{"formula": "a-InGaZnO4 (cooling rate 3 K/ps)", "case": "O atom (bonded to 1 In and 2 Ga at 1.85 to 2.19 Å) (the higher in coupling of 2 such), defect-free, quenched sample 5", "xc": "LAK on r2SCAN geometries", "remark": "such values missed their lab check; a learned potential made the glass", "C_Q (e²qQ/h) of ¹⁷O [MHz]": 5.32}